Nb4W2CoNi (R-3m) | MACE-MPA-0 (machine-learned potential) | isotropic shear modulus μ (Hill approximation): 64.45 GPa | E_Hill: 175.5 GPa | elastic constant C11: 300.0 GPa | elastic constant C12: 169.3 GPa | elastic constant C13: 162.5 GPa | elastic constant C33: 309.0 GPa
Fe3CoPtNi7 (Pmm2) | EAM (force field) | isotropic shear modulus μ (Hill approximation): 63.49 GPa | E_Hill: 169.2 GPa | Poisson's ratio (Voigt–Reuss–Hill average): 0.332 | longitudinal sound velocity vl (polycrystalline): 4.971 km s⁻¹ | polycrystalline transverse sound velocity: 2.492 km s⁻¹ | Debye temperature ΘD from the average sound velocity: 371.2 K
Ni2AuAl5 (P2) | EAM (force field) | isotropic shear modulus μ (Hill approximation): 37.22 GPa | E_Hill: 99.44 GPa | Poisson's ratio (Voigt–Reuss–Hill average): 0.336 | longitudinal sound velocity vl (polycrystalline): 4.997 km s⁻¹ | polycrystalline transverse sound velocity: 2.484 km s⁻¹ | Debye temperature ΘD from the average sound velocity: 333.1 K
Fe7Ru3PdNi3 (P4mm) | PET-OMat-S (machine-learned potential) | isotropic shear modulus μ (Hill approximation): 86.79 GPa | E_Hill: 216.3 GPa | elastic constant C11: 286.3 GPa | elastic constant C12: 24.57 GPa | elastic constant C13: 112.5 GPa | elastic constant C33: 206.3 GPa
Ba2CdGa7 (P-4m2) | PET-OMat-S (machine-learned potential) | isotropic shear modulus μ (Hill approximation): 26.01 GPa | E_Hill: 64.93 GPa | elastic constant C11: 70.70 GPa | elastic constant C12: 24.89 GPa | elastic constant C13: 30.30 GPa | elastic constant C33: 74.92 GPa
KIrTe2 (P-3m1) | SevenNet-0 (machine-learned potential) | isotropic shear modulus μ (Hill approximation): 13.41 GPa | E_Hill: 36.33 GPa | elastic constant C11: 69.49 GPa | elastic constant C12: 44.06 GPa | elastic constant C13: 27.49 GPa | elastic constant C33: 50.73 GPa
TeAsI (C2) | MACE-MPA-0+D3(BJ) (machine-learned potential) | isotropic shear modulus μ (Hill approximation): 12.17 GPa | E_Hill: 31.59 GPa | ω_max(Γ) of the simulation cell: 218.8 cm-1 | ΔE vs. P21/m order: 57.01 meV atom⁻¹ | Poisson's ratio (Voigt–Reuss–Hill average): 0.298
V2Pd3 (I4/mmm) | MEAM (force field) | isotropic shear modulus μ (Hill approximation): 60.12 GPa | E_Hill: 165.0 GPa | elastic constant C11: 265.3 GPa | elastic constant C12: 156.7 GPa | elastic constant C13: 206.6 GPa | elastic constant C33: 297.3 GPa
ordered Ga0.2Al0.8P0.2As0.8 (Imm2) | DFT-PBEsol | isotropic shear modulus μ (Hill approximation): 41.30 GPa | E_Hill: 104.6 GPa | Poisson's ratio (Voigt–Reuss–Hill average): 0.266 | theoretical Vickers hardness (Hv, empirical model): 6.236 GPa | longitudinal sound velocity vl (polycrystalline): 5.860 km s⁻¹
ScTe4 (P4/mcc) | MACE-MPA-0 (machine-learned potential) | isotropic shear modulus μ (Hill approximation): 13.84 GPa | E_Hill: 32.66 GPa | elastic constant C11: 44.91 GPa | elastic constant C12: 16.99 GPa | elastic constant C13: -1.75 GPa | elastic constant C33: 40.02 GPa
CoTeBr (P3m1), lattice fixed to that of RhTeBr | DFT (LDA) | isotropic shear modulus μ (Hill approximation): 15.38 GPa | E_Hill: 36.69 GPa | elastic constant C11: 96.24 GPa | elastic constant C12: 24.20 GPa | elastic constant C13: 6.42 GPa
InBiS2 (C2/m) | SevenNet-0 (machine-learned potential) | isotropic shear modulus μ (Hill approximation): 9.83 GPa | E_Hill: 27.41 GPa | Poisson's ratio (Voigt–Reuss–Hill average): 0.394 | longitudinal sound velocity vl (polycrystalline): 3.080 km s⁻¹ | polycrystalline transverse sound velocity: 1.290 km s⁻¹ | Debye temperature ΘD from the average sound velocity: 144.4 K
ordered Mg0.5Zn0.5CN2 (R-3m) | PET-OMat-S (machine-learned potential) | isotropic shear modulus μ (Hill approximation): 29.51 GPa | E_Hill: 80.22 GPa | elastic constant C11: 127.0 GPa | elastic constant C12: 45.13 GPa | elastic constant C13: 62.90 GPa | elastic constant C33: 354.1 GPa
MnNi5Ga4 (P4/mmm) | MACE-MPA-0 (machine-learned potential) | isotropic shear modulus μ (Hill approximation): 30.26 GPa | E_Hill: 85.08 GPa | elastic constant C11: 158.8 GPa | elastic constant C12: 156.7 GPa | elastic constant C13: 135.9 GPa | elastic constant C33: 181.5 GPa
LaNiSn (P-62m) | MACE-MPA-0 (machine-learned potential) | isotropic shear modulus μ (Hill approximation): 34.05 GPa | E_Hill: 88.30 GPa | elastic constant C11: 108.5 GPa | elastic constant C12: 45.85 GPa | elastic constant C13: 59.94 GPa | elastic constant C33: 103.3 GPa
Mg2Ta2O7 (C2/m) | MACE-MPA-0 (machine-learned potential) | isotropic shear modulus μ (Hill approximation): 37.18 GPa | E_Hill: 99.64 GPa | Poisson's ratio (Voigt–Reuss–Hill average): 0.340 | longitudinal sound velocity vl (polycrystalline): 5.229 km s⁻¹ | polycrystalline transverse sound velocity: 2.574 km s⁻¹ | Debye temperature ΘD from the average sound velocity: 356.5 K
TiIn3C3 (P6_3/mmc), lattice fixed to that of ScIn3C3 | PET-OMat-S (machine-learned potential) | isotropic shear modulus μ (Hill approximation): 23.82 GPa | E_Hill: 65.55 GPa | elastic constant C11: 146.6 GPa | elastic constant C12: 123.4 GPa | elastic constant C13: 62.63 GPa | elastic constant C33: 83.10 GPa
Cu3GeS4 (Pmn2_1) | MACE-MPA-0 (machine-learned potential) | isotropic shear modulus μ (Hill approximation): 27.13 GPa | E_Hill: 71.78 GPa | Poisson's ratio (Voigt–Reuss–Hill average): 0.323 | longitudinal sound velocity vl (polycrystalline): 4.860 km s⁻¹ | polycrystalline transverse sound velocity: 2.485 km s⁻¹ | Debye temperature ΘD from the average sound velocity: 313.4 K
LaOH (R-3m) | DFT-PBEsol | isotropic shear modulus μ (Hill approximation): 46.89 GPa | E_Hill: 120.3 GPa | elastic constant C11: 177.9 GPa | elastic constant C12: 74.81 GPa | elastic constant C13: 50.22 GPa
HfNi7 (P-6m2) | MACE-MPA-0 (machine-learned potential) | isotropic shear modulus μ (Hill approximation): 63.56 GPa | E_Hill: 170.7 GPa | elastic constant C11: 268.9 GPa | elastic constant C12: 152.7 GPa | elastic constant C13: 116.6 GPa | elastic constant C33: 317.2 GPa
ordered Cd0.8Mg0.2S0.8Te0.2 (Imm2) | DFT (r2SCAN) | isotropic shear modulus μ (Hill approximation): 16.50 GPa | E_Hill: 45.04 GPa | Poisson's ratio (Voigt–Reuss–Hill average): 0.365 | longitudinal sound velocity vl (polycrystalline): 4.127 km s⁻¹ | polycrystalline transverse sound velocity: 1.902 km s⁻¹
Ta5W4Al (P4/mmm) | SevenNet-l3i5 (machine-learned potential) | isotropic shear modulus μ (Hill approximation): 59.04 GPa | E_Hill: 163.9 GPa | elastic constant C11: 299.1 GPa | elastic constant C12: 223.2 GPa | elastic constant C13: 217.2 GPa | elastic constant C33: 289.5 GPa
BaPbTa2O6 (P4/mmm) | MACE-MPA-0 (machine-learned potential) | isotropic shear modulus μ (Hill approximation): 66.74 GPa | E_Hill: 177.2 GPa | elastic constant C11: 295.9 GPa | elastic constant C12: 109.9 GPa | elastic constant C13: 108.3 GPa | elastic constant C33: 292.7 GPa
BaCuZn3 (Pm-3m), lattice fixed to that of BaPtZn3 | MACE-MPA-0 (machine-learned potential) | isotropic shear modulus μ (Hill approximation): 18.16 GPa | E_Hill: 45.63 GPa | elastic constant C11: 78.19 GPa | elastic constant C12: 7.73 GPa | elastic constant C44: 11.26 GPa | Poisson's ratio (Voigt–Reuss–Hill average): 0.256